Formula, Symmetry, Functional, Remark, Result
trigonal Cs2PdTeO6, P-3m1, r²SCAN, -, calculated minimum vertical band gap in the presence of SOC 2.73 eV
tetragonal LaMg4Pd2, P42/mnm, r²SCAN, -, avg. Bader charge (La) 1.43 e; avg. Bader charge (Mg) 1.35 e; avg. Bader charge (Pd) -3.41 e
orthorhombic Fr2AgF4, Cmce, r2SCAN with spin–orbit coupling, -, m_orb(Ag) for M ∥ a 0.054 μ_B; Ag orbital magnetic moment (spin quantization axis along b) 0.103 μ_B
hexagonal Hf2Fe3Al, P63/mmc, r²SCAN, -, density of states at the Fermi energy including spin-orbit interaction 0.50 per eV per atom; E_coh (SOC) 5.25 eV/atom
C4H12N14O2, P21/c, HSE, -, calculated band gap Eg 4.44 eV
rhombohedral Cu2MnTi3Se8, R-3m, r²SCAN, -, magnetic moment at the Cu site -0.05 μ_B; magnetic moment at the Mn site 4.05 μ_B; magnetic moment at the Ti site 0.30 μ_B
monoclinic Sr2IF3, C2/m, r2SCAN shifted to the HSE06 gap, -, refractive index in the long-wavelength limit 1.72; electronic dielectric constant 2.95; real part of the complex refractive index at 589 nm 1.75; long-wavelength Δn 0.045; double refraction for 589 nm light 0.052; Vd 34
orthorhombic CuGa4, Cmmm, r²SCAN, -, stiffness coefficient c11 130 GPa; stiffness coefficient c12 57.6 GPa; stiffness coefficient c13 57.3 GPa; stiffness coefficient c22 120 GPa; stiffness coefficient c23 50.4 GPa; stiffness coefficient c33 120 GPa
monoclinic BiSbAs2, Pm, HSE, -, calculated band gap Eg 0.00 eV
triclinic AgICl5, P-1, r2SCAN+rVV10, -, abs(m_spin) on Ag (SOC) 0.21 μ_B
trigonal GdYO2S, P3m1, r²SCAN, -, maximum integrated spin magnetization within an atomic sphere 6.85 μ_B
orthorhombic Cs2C3HO3N3·2H2O, Imm2, r²SCAN, -, conduction-band effective mass along c 0.87 mₑ; me* along a 2.2 mₑ
triclinic LiCuHg2Br6, P1, r2SCAN+rVV10, -, hull distance 20 meV per atom; cohesive energy Ec 2.34 eV/atom; crystallographic density Dx 6.01 g/cm³; DFT+SOC formation energy -0.721 eV/atom
tetragonal La2Pd4Ga3Sn, P-4m2, r²SCAN, -, principal EFG component Vzz at the La site 3.46 ×10²¹ V/m²; (Vxx − Vyy)/Vzz at the La site 0.02; La quadrupolar coupling magnitude 17.2 MHz; highest NQR transition frequency for La 3.69 MHz; principal EFG component Vzz at the Sn site -11.0 ×10²¹ V/m²; (Vxx − Vyy)/Vzz at the Sn site 0.00
Zr5S4, I4/m, HSE, -, calculated band gap Eg 0.00 eV
trigonal CaPd(PO4)2, P-3, r²SCAN, -, stiffness coefficient c11 132 GPa; stiffness coefficient c12 40.4 GPa; stiffness coefficient c13 50.7 GPa; stiffness coefficient c33 105 GPa; stiffness coefficient c44 45.0 GPa; stiffness coefficient c14 9.0 GPa
orthorhombic MnFe(PO4)2, Pmn21, r2SCAN+U, -, conduction-band density-of-states effective mass 2.3 mₑ; effective density of states for electrons at T = 300 K 8.5e+19 per cm³; energy distance to the next-lowest conduction band with the same spin orientation 0.50 eV; mh 1.7 mₑ; hole DOS mass mdh 6.7 mₑ; effective density of states in the valence band at 300 K 4.4e+20 per cm³
monoclinic Cs2BaCd2S4, C2/m, r2SCAN+rVV10, -, Ba quadrupolar coupling magnitude 74.3 MHz; highest NQR transition frequency for Ba 37.2 MHz; principal EFG component Vzz at the Cd site -7.87 ×10²¹ V/m²; (Vxx − Vyy)/Vzz at the Cd site 0.46
AgPdTi2F11, C2/m, r²SCAN, -, conduction-band density-of-states effective mass 20 mₑ; effective density of states for electrons at T = 300 K 2.2e+21 per cm³; energy distance to the next-lowest conduction band with the same spin orientation 0.10 eV; mh 5.0 mₑ; hole DOS mass mdh 14 mₑ; effective density of states in the valence band at 300 K 1.3e+21 per cm³
triclinic C11H17ClO2, P-1, r2SCAN+rVV10, -, splitting of the top two valence bands 0.07 eV
orthorhombic Pt2AlCrO8, Immm, r²SCAN, -, spontaneous magnetization 0.12 T; DOS spin polarization at EF 62 %
Y2O(CN2)2, C2/c, r2SCAN shifted to the HSE06 gap, -, "refractive index at 589 nm in a direction 30° from the a axis 1.91; refractive index along the b axis at 589 nm 2.11; refractive index (589 nm, 44° from c) 2.34"
YNi4Sn12, Im-3, r²SCAN, "metallic, and in good metals electrons carry most of the heat", B/G 2.80; longitudinal elastic wave velocity (vl) 3.97 km s⁻¹; transverse speed of sound 1.95 km s⁻¹; Debye velocity 2.19 km s⁻¹; Debye temp. 231 K; minimum lattice contribution to the thermal conductivity 0.55 W/m-K
tetragonal Ca8AuBi5, I-4, r2SCAN+rVV10, -, avg. Bader charge (Ca) 1.38 e; avg. Bader charge (Au) -1.22 e; avg. Bader charge (Bi) -1.96 e